First-principles data

| compound | case | functional | remark | core-electron binding-energy shift of C 1s relative to C bonded to H and 2 C in aniline vapour, averaged over 5 such atoms [eV] |
|---|---|---|---|---|
| clean (100) surface of MgO | C atom (bonded to H and 2 C; one of 5 alike) of intact adsorbed aniline, adsorption density 0.71 nm⁻² | HSE06 ΔSCF on r2SCAN+rVV10 geometries | not checked against measurements | -0.30 |